Simulation summary

According to DFT (PBEsol), ordered Cd0.25Hg0.75As2 [C222] has an energy of mixing from CdAs2 and HgAs2 in the I4122 structure of 3.148 meV/atom.

At the HSE06 hybrid DFT level, Cd3HgAs8 [C222] (remark: doubtful: it includes the strain energy of another functional's geometry) shows an energy of mixing from CdAs2 and HgAs2 in the I4122 structure of 2.040 meV/atom.